DFT results

Pt6GaGe (space group I-42m), -1.6% biaxial strain in the (001) plane by PBEsol+SOC => electronic density of states near the Fermi level (within about 0.2 eV) 0.621 states/eV per atom
Cr2Fe3Sn3 (space group Pmmm) by r²SCAN => electronic density of states near the Fermi level (within about 0.2 eV) 0.550 states/eV per atom, near-E$_F$ spin polarization -4.01 %, largest atomic spin magnetic moment 2.809 μB
HfNb$_2$Si$_2$C$_5$ (space group R3m, No. 160), -4.5% biaxial strain in the (0001) plane by OFR2 => electronic density of states near the Fermi level (within about 0.2 eV) 0.431 states/eV per atom
Pt2CuAl (space group P2/m), +2% uniaxial strain along [001], other dimensions held by r²SCAN => electronic density of states near the Fermi level (within about 0.2 eV) 0.456 states/eV per atom, avg. Fermi velocity v$_F$ 5.421 10⁵ m/s, uniaxial normal stress (compression negative) 4.987 GPa
SnTaMoS$_6$ (space group P3m1, No. 156), at 3 GPa by r2SCAN+rVV10 => electronic density of states near the Fermi level (within about 0.2 eV) 0.316 states/eV per atom
ordered Mg$_{0.8}$Hg$_{0.2}$Te (space group R-3m, No. 166) by revTPSS => electronic density of states near the Fermi level (within about 0.2 eV) 0.202 states/eV per atom
Hf4InGa (space group Cmmm) by SCAN+rVV10 => electronic density of states near the Fermi level (within about 0.2 eV) 0.382 states/eV per atom
Zr$_5$Se$_4$ (space group I4/m, No. 87), -1% uniaxial strain along [110] by r²SCAN => electronic density of states near the Fermi level (within about 0.2 eV) 0.609 states/eV per atom, strain energy per atom 0.569 meV per atom, uniaxial normal stress (compression negative) -0.784 GPa
Ta$_5$Zr$_2$ (space group I4/mmm, No. 139) by MS1 => electronic density of states near the Fermi level (within about 0.2 eV) 1.361 states/eV per atom
Zr$_2$MoGe$_2$ (space group P4/mbm, No. 127), on the lattice of Ti2MoGe2 by GGA-PBEsol => electronic density of states near the Fermi level (within about 0.2 eV) 0.294 states/eV per atom, isotropic shear modulus μ (Hill approximation) 145.4 GPa, modulus of elasticity (Hill average) 371.9 GPa, elastic constant C$_{11}$ 441.5 GPa, elastic constant C$_{12}$ 211.7 GPa, elastic constant C$_{13}$ 208.1 GPa
Au$_2$Cu$_3$ (space group C2/m, No. 12) by SOGGA => electronic density of states near the Fermi level (within about 0.2 eV) 0.294 states/eV per atom, structural energy difference relative to the R-3m form -77.90 meV per atom
Cr3NiAl4 (space group P4/mmm) by WC => electronic density of states near the Fermi level (within about 0.2 eV) 0.576 states/eV per atom, near-E$_F$ spin polarization -28.73 %, largest atomic spin magnetic moment 2.546 μB
AcRuCoO$_6$ (space group P312, No. 149), -3% biaxial strain in the (10-10) plane by vdW-DF2 => electronic density of states near the Fermi level (within about 0.2 eV) 0.438 states/eV per atom, near-E$_F$ spin polarization 75.95 %, largest atomic spin magnetic moment 1.332 μB
TiFe$_2$In (space group P4/mmm, No. 123) by GGA-PBEsol => electronic density of states near the Fermi level (within about 0.2 eV) 1.047 states/eV per atom, avg. Fermi velocity v$_F$ 1.722 10⁵ m/s, near-E$_F$ spin polarization -71.91 %, isotropic shear modulus μ (Hill approximation) 89.74 GPa, modulus of elasticity (Hill average) 229.9 GPa, elastic constant C$_{11}$ 279.8 GPa
TiNiGeSi (space group Pmn21) by LDA => electronic density of states near the Fermi level (within about 0.2 eV) 0.322 states/eV per atom
Ca$_2$Sn$_4$BiSb$_3$ (space group Pm, No. 6), at 2 GPa by MGGAC (remark: doubtful) => electronic density of states near the Fermi level (within about 0.2 eV) 0.340 states/eV per atom
VNi2Te6 (space group C2/m) by r2SCAN+D3(BJ) => electronic density of states near the Fermi level (within about 0.2 eV) 0.297 states/eV per atom, near-E$_F$ spin polarization 22.64 %, largest atomic spin magnetic moment 1.970 μB
Zr3MoC4 (space group R-3m) by GGA-PBEsol => electronic density of states near the Fermi level (within about 0.2 eV) 0.258 states/eV per atom, isotropic shear modulus μ (Hill approximation) 183.5 GPa, modulus of elasticity (Hill average) 447.2 GPa, elastic constant C$_{11}$ 496.7 GPa, elastic constant C$_{12}$ 132.6 GPa, elastic constant C$_{13}$ 161.8 GPa
ZrNiGe4 (space group P4/mmm), -1% biaxial strain in the (001) plane by AM05 => electronic density of states near the Fermi level (within about 0.2 eV) 0.433 states/eV per atom
Ru$_5$Ni$_3$ (space group Cmmm, No. 65), on the lattice of Co5Ni3 by LDA => electronic density of states near the Fermi level (within about 0.2 eV) 1.034 states/eV per atom
Fe4Ir2GaSn (space group P-4m2) by MVS => electronic density of states near the Fermi level (within about 0.2 eV) 0.667 states/eV per atom, near-E$_F$ spin polarization -49.57 %, largest atomic spin magnetic moment 3.125 μB
HfZrS$_3$ (space group C2/m, No. 12), +0.8% uniaxial strain along [100] by r²SCAN => electronic density of states near the Fermi level (within about 0.2 eV) 0.447 states/eV per atom, strain energy per atom 0.484 meV per atom, uniaxial normal stress (compression negative) 0.977 GPa
Mo$_4$CuGeC$_2$ (space group P-6m2, No. 187), on the lattice of Mo4AuGeC2 by HSE12s => electronic density of states near the Fermi level (within about 0.2 eV) 0.404 states/eV per atom
NbMnIn (space group P6$_3$/mmc, No. 194) by GGA-PBEsol => electronic density of states near the Fermi level (within about 0.2 eV) 0.737 states/eV per atom, largest atomic spin magnetic moment 2.858 μB, magnetocrystalline anisotropy per atom (positive favours an easy axis over an easy plane) -0.095 meV per atom, MAE density (easy axis if positive) -0.915 MJ/m³, atomic orbital magnetic moment (most magnetic element) 0.027 μB, isotropic shear modulus μ (Hill approximation) 50.29 GPa